CsCl-type LiHg [Pm-3m], Au substituting for Hg, 1 in 16 by r2SCAN meta-GGA -> length of lattice vector a 3.279 Å, average of the 8 shortest interatomic distances from the doping site 2.745 Å, volumetric strain based on volume per atom -1.295 %
Ru, (10-10) film, about 9 Å thick by DFT-LDA -> near-Fermi-level density of states (DOS, window half-width ≈ 0.2 eV) 1.252 states/eV per atom
Al2SSe [#187] by MACE-MPA-0+D3(BJ) (machine-learned potential) -> E_f -0.77 eV atom⁻¹
stage-1 LiC6(10-10) slab, 7.5 Å thin film by r2SCAN meta-GGA -> E_vac − EF 5.70 eV
CoNiCu(110) slab [#44], 10.1 Å thin film by optB88-vdW -> total magnetic moment per atom 0.76 μ_B/atom
Rb3Bi, (0001) slab, thickness ≈ 12 Å, Cs substituted for the outermost Rb by DFT-LDA -> CBM depth below vacuum 2.10 eV
beta-Sn3N4(0001) slab [#176], 6.9 Å thin film by r2SCAN meta-GGA -> surface formation energy 1.54 J/m2
PtGe2, (100) slab, ca. 12 Å thick by DFT (PBE) -> E_vac − EF 4.73 eV
rock-salt MgS(110) slab, 20.1 Å thin film by r2SCAN meta-GGA -> CBM depth below vacuum 2.91 eV
L12 FeNi3 by DFT (PBEsol) -> near-Fermi-level density of states (DOS, window half-width ≈ 0.2 eV) 0.748 states/eV per atom, ⟨vF⟩ 3.184 10⁵ m/s, spin polarization ratio near the Fermi energy -59.90 %, highest spin magnetic moment among all atomic sites 2.832 μ_B [experiment: ordered moment = 2.97 μB (Cu3Au type (L1_2), for Fe, 298 K, neutron diffraction and magnetization)]
Mg2CdZnO4(010) slab [#38], 12.0 Å thin film by DFT (PBE) -> CBM depth below vacuum 4.41 eV
In2BP2As(100) slab [#119], 5.7 Å thin film by DFT (PBEsol) -> E_vac − EF 4.84 eV
Co2AlSi2 [P-3m1] by DFT (PBEsol) -> length of lattice vector a 3.895 Å, lattice constant c 4.583 Å, theoretical density 5.543 g cm⁻³, average distance from each atom to its closest neighbor 2.272 Å, minimum interatomic distance 2.248 Å
Sn3PbSe2Te2 [I4/mmm] by MS2 (remark: doubtful: it includes the strain energy of another functional's geometry) -> E_f -0.33 eV atom⁻¹
PdAuSn8 [#21] by PET-MAD-S 1.6 (machine-learned potential) -> average volume per atom 24.9 Å³/atom
scheelite-type AgReO4, neutral O vacancy defect (Vac(O)), relative to the pure elements, supercell of 24 atoms by DFT (PBEsol) -> formation energy 3.42 eV
RuPdSi4 [#166] by revPBE -> near-Fermi-level density of states (DOS, window half-width ≈ 0.2 eV) 0.362 states/eV per atom
Pb2SSe [R-3m], (11-20) surface, 6.5 Å film by DFT-LDA -> E_vac − EF 4.67 eV
Pt2GeCO2 [#7], F incorporated on the O sublattice (F(O)) (3-fold site), 1 out of 8 by DFT (PBEsol) -> length of lattice vector a 5.484 Å, b-axis lattice constant 5.389 Å, lattice constant c 5.437 Å, avg. dopant–NN distance 1.891 Å, volumetric strain based on volume per atom 6.266 %
In2Ga3Sb5 [#5], Be incorporated on the Ga sublattice (Be(Ga)) (site 2 of 2), 1 out of 9 by r2SCAN meta-GGA -> length of lattice vector a 13.96 Å, b-axis lattice constant 6.259 Å, lattice constant c 9.883 Å, average of the 4 shortest interatomic distances from the doping site 2.479 Å, volumetric strain based on volume per atom -1.873 %
rutile-type NiF2, neutral interstitial H atom (H(i)), F-rich limit, 24-atom supercell by SCAN (remark: doubtful: it includes the strain energy of another functional's geometry) -> formation energy 2.65 eV
AgSb2AlTe5 [#156] by r2SCAN meta-GGA -> near-Fermi-level density of states (DOS, window half-width ≈ 0.4 eV) 0.214 states/eV per atom
ZrBr [#166], 2D sheet, 1 ML by DFT (PBE) (remark: doubtful) -> near-Fermi-level density of states (DOS, window half-width ≈ 0.2 eV) 0.197 states/eV per atom
CSi2(11-20) slab [#156], 9.6 Å thin film by DFT-LDA -> E_vac − EF 4.55 eV